Calculated properties

ωB97M(2) with measured sublimation enthalpies run on reaction Cu(acac)2(g) + 15 H2O2(g) → Cu(s) + 2 CH2CO(g) + 6 CO2(g) + 20 H2O(g), acac: acetylacetonate (remark: the same calculation in ωB97M-V missed its lab check) finished: heat of reaction at 298 K (ΔH) = -47.51 eV
CCSD(T) with measured sublimation enthalpies and rev-vdW-DF2's formation energy of the solid run on reaction Ni(CH2CHCH2)2(g) + 4 SiH3N(CH3)2(g) → NiSi2(s) + 2 SiH3CH2CHCH2(g) + 4 HN(CH3)2(g) + H2(g) finished: heat of reaction at 298 K (ΔH) = -1.28 eV
ωB97M(2) with measured sublimation enthalpies run on reaction Ir(hfac)(CO)2(g) + 7/4 O2(g) → Ir(s) + CF3CHO(g) + 3/2 CF2O(g) + 3/2 CO2(g) + 2 CO(g), hfac: hexafluoroacetylacetonate (remark: the same calculation in ωB97M-V missed its lab check) finished: heat of reaction at 298 K (ΔH) = -5.63 eV
ωB97M(2) with measured sublimation enthalpies run on reaction Ni(EtCp)2(g) + 14 HCOOH(g) → Ni(s) + 28 CO(g) + 23 H2(g) (remark: the same calculation in ωB97M-V missed its lab check) finished: heat of reaction at 298 K (ΔH) = 21.87 eV
ωB97M-V with measured sublimation enthalpies run on reaction W(CO)6(g) + 2 (CH3)2NNH2(g) → W(s) + 3 CH3NCH2(g) + 3 CO2(g) + HCN(g) (remark: this method missed its lab check) finished: heat of reaction at 298 K (ΔH) = -0.76 eV
CCSD(T) with measured sublimation enthalpies run on the reaction Pt(CH3)2(CO)2(g) + 2 NH3(g) → Pt(s) + 2 HCN(g) + 2 CO(g) + 5 H2(g) finished: heat of reaction at 298 K (ΔH) = 3.81 eV
ωB97M(2) with measured sublimation enthalpies and rev-vdW-DF2's formation energy of the solid run on the reaction MoOCl4(g) + 3 SiH3CH3(g) → MoSi2(s) + SiCl4(g) + CO(g) + 6 H2(g) + 2 CH3(g) (remark: the same calculation in ωB97M-V missed its lab check) finished: heat of reaction at 298 K (ΔH) = 0.95 eV
ωB97M-V with measured sublimation enthalpies and rev-vdW-DF2's formation energy of the solid run on reaction Ti(CH3)2Cp2(g) + 2 SiH3CH3(g) → TiSi2(s) + 2 CpH(g) + 4 CH4(g) (remark: this method missed its lab check) finished: heat of reaction at 298 K (ΔH) = -2.22 eV
CCSD(T) with measured sublimation enthalpies and rev-vdW-DF2's formation energy of the solid run on the reaction TiCl4(g) + 3 SiH3N(CH3)2(g) → TiSi(s) + 3 CH3NCH2(g) + 2 SiCl2(g) + 6 H2(g) finished: heat of reaction at 298 K (ΔH) = 6.43 eV